Computed values

crystal	theory	remark	thermochemical threshold Eth(0 K) [eV]
Pt⁺ + F + 2e⁻ channel of gas-phase PtF electron ionization	CCSD(T)//ωB97X-D3(BJ)	not checked against measurements; includes a large, rough spin-orbit shift	12.31
gas-phase dissociative electron attachment e⁻ + TiCpH3 → TiH3 + Cp⁻	B2GP-PLYP-D3(BJ)//ωB97X-D3(BJ)	not checked against measurements	2.32
gas-phase dissociative electron attachment e⁻ + SbH2(OMe) → SbH2 + OCH3⁻	ωB97M-V//ωB97X-D3(BJ)	not checked against measurements	1.19
electron-induced loss of a singly charged bromine cation from gas-phase TaCl₃Br leaving neutral TaCl₃ and 2 free electrons	r2SCAN-D4//ωB97X-D3(BJ)	not checked against measurements; includes a large, rough spin-orbit shift; a ground state's spin is unsure	15.61